With HSE06 on r2SCAN geometries, we obtain for an O atom (bonded to 2 In, 1 Ga and 1 Zn; 3.10 Å from the defect) at interstitial H (charge -1; as H on metal; nearest metals In at 1.8 Å, In at 2.0 Å, Ga at 3.0 Å, Ga at 3.0 Å and In at 3.1 Å) in non-crystalline InGaZnO$_4$ (remark: such values missed their lab check; a learned potential made the glass; usually not the lowest form at this charge; includes a lasting rearrangement of the glass) a ¹⁷O QCC (C_Q) of -2.35 MHz.